Calculated properties

Within HSE, a Pb(Zn) center in ZnO (charge +1, spin 1/2, about C3v symmetry, nucleus: Zn with 4 O at 1.94 to 2.00 Å, 3.34 Å from the atom with the most spin, mean of 6 alike) is found to have a CQ(⁶⁷Zn) of 9.54 MHz, an electric field gradient asymmetry parameter of 0.68 and an integrated spin magnetization in the atom's Voronoi volume of 0.002 electrons.